According to DFT (r2SCAN), the (001) surface of MgSb2Se4 (space group Pnma) has a surface energy of 0.20 J/m².